gas-phase ligand exchange between RhCl₃ and Al(CH₃)₃ to form Rh(CH₃)Cl₂ and Al(CH₃)₂Cl by ωB97M-V//ωB97X-D3(BJ) (remark: not checked against measurements; a ground state's spin is unsure) => Δ_rH(298 K) -163.6 kJ mol⁻¹, molar Gibbs energy change on reaction at 100 °C and a pressure of 1 bar -169.9 kJ mol⁻¹, molar Gibbs energy change on reaction at 200 °C and a pressure of 1 bar -171.9 kJ mol⁻¹, molar Gibbs energy change on reaction at 300 °C and a pressure of 1 bar -173.8 kJ mol⁻¹, molar Gibbs energy change on reaction at 400 °C and a pressure of 1 bar -175.9 kJ mol⁻¹
β-Si₃N₄, Hg_{Si} center, lowest-energy structure taken separately for each charge by r2SCAN (remark: not checked against measurements) => ε(-/2-) − E_v 1.15 eV, pressure coefficient of ε(-1/-2) − E_V 11 meV/GPa, pressure coefficient of the (-1/-2) transition level relative to the conduction band, as depth below the CBM 3 meV/GPa
TiN(111), with a full layer of O in the places of the next N, after adsorbing 12.9 F per nm², reaction F(g) → F(surface), in-plane supercell area: 0.93 nm2 by r²SCAN+rVV10 (remark: not checked against measurements; a rebuilt layer, which a real surface needn't reach) => integral reaction energy at this coverage, averaged from zero coverage -4.55 eV
BaMg₂Si₂ (I4/mmm, no. 139), after r2SCAN structural relaxation by HSE06 + Boltzmann transport with a constant mean free path (remark: the same calculation in r2SCAN missed its lab check) => ordinary R_H at 295 K (H ∥ a, low-field limit, negative if electron-like) 37.8 ×10⁻¹⁰ m³/C, low-field ordinary Hall coefficient R_H at 295 K for B ∥ c -16.8 ×10⁻¹⁰ m³/C, low-field ordinary Hall constant at 295 K, averaged over field directions (positive if hole-like) 19.6 ×10⁻¹⁰ m³/C
Zr-doped InGaZnO₄ (R3m, 6.25% of Ga sites, 7.7×10²⁰ cm⁻³), non-SOC calculation, crystal with distinct Ga and Zn layers, ordered array of charge-neutral dopants, undoped lattice constants from r2SCAN by LAK on r²SCAN geometries (remark: the same calculation in HSE06 missed its lab check) => absorption-edge blueshift of the pristine host in the rigid-band approximation (RBA) at equivalent electron doping 0.979 eV, electron optical mass (pristine host, rigid-band model, same carrier concentration) 0.394 m_0, unscreened Drude plasma frequency of the pure host with equivalent rigid-band electron doping 1.64 eV
unsupported 4-cation-layer (010) slab cleaved from ferroelectric o-Hf₀.₅Zr₀.₅O₂ (Pca21), polarized along c, alternating planes of hafnium and zirconium, 2 oxygen per 27 Å² of each face exchanged for 2 fluorine apiece by r²SCAN+rVV10 (remark: not checked against measurements; it may have no barrier to the lower form; only metastable) => mean metal–ligand bond distance ⟨d⟩ in metal layer 1 numbered from the termination with the higher vacuum level 2.086 Å, mean metal–ligand bond distance ⟨d⟩ in metal layer 2 numbered from the termination with the higher vacuum level 2.138 Å, mean metal–ligand bond distance ⟨d⟩ in metal layer 3 numbered from the termination with the higher vacuum level 2.137 Å, mean metal–ligand bond distance ⟨d⟩ in metal layer 4 numbered from the termination with the higher vacuum level 2.104 Å
a free-standing (100) film of 6 cation layers cut from polar orthorhombic (Pca21) Hf0.5Zr0.5O2, polar axis c, Hf and Zr in alternate planes, 1×2 cell, bare, doped with 1 Ti for Hf per 51 Å² cell, dopants in the middle layers by r²SCAN+rVV10 (remark: not checked against measurements; the doped film is only metastable; the k-mesh can miss a band edge) => ionisation energy (face with the higher vacuum level before doping) 7.59 eV, ionisation energy (face with the lower vacuum level before doping) 7.41 eV, electron affinity (face with the higher vacuum level before doping) 4.41 eV, electron affinity (face with the lower vacuum level before doping) 4.23 eV, calculated electronic band gap (counting any surface states) 3.18 eV
the reaction Rh(EtCp)(chd)(g) + 13 O2(g) → Rh(s) + 13 CO2(g) + 17/2 H2(g), chd: 1,3-cyclohexadiene by CCSD(T) with measured sublimation enthalpies => ΔH_rxn(298 K) -55.09 eV
hexagonal GaN, Na_{Ga} center, charge 0, spin 1, about Cs symmetry, nucleus: Ga with 4 N at 1.93 to 1.96 Å, 1.96 Å from the atom with the most spin, mean of 2 alike by DD-PBE0 on HSE06 geometries (remark: the isotropic part lacks core polarization) => isotropic hyperfine parameter a(⁶⁹Ga) -44.3 MHz, axial hyperfine coupling constant b of ⁶⁹Ga (with A∥ = a + 2b) 1.22 MHz
Si vacancy near the interface of coherently strained Si₀.₅Ge₀.₅ on a Si(001) substrate, site with 4 bonded Si neighbours, 2.0 Å into Si from interface 1 by HISS (remark: one site in one model; one charge is only metastable; a nearby site is lower; a lower state of another sort isn't counted; the same calculation in HSE06 missed its lab check) => +2/+1 trap level above the Si₀.₅Ge₀.₅ valence band edge -0.37 eV, +1/0 trap level above the Si₀.₅Ge₀.₅ valence band edge -0.05 eV
the gas-phase dissociation TiCpMe → TiMe + Cp by ωB97M-V//ωB97X-D3(BJ) (remark: not checked against measurements) => energy required to break the bond at T = 0 K 4.33 eV
monoclinic HfO₂ (P2₁/c, no. 14), Nᵢ–Ti_{Hf} center, lowest-energy structure taken separately for each charge by HSE06 (remark: not checked against measurements) => P_min (q = -1, E_F at VBM), lowest principal value of the elastic dipole tensor P_ij (P > 0 for expansion) -5.1 eV, elastic dipole P_mid (intermediate eigenvalue, positive for outward expansion of the crystal), charge -1, E_F = VBM 3.7 eV, P_max(q = -1, E_F = E_VBM), largest eigenvalue of the elastic dipole tensor (positive = expansion) 6.2 eV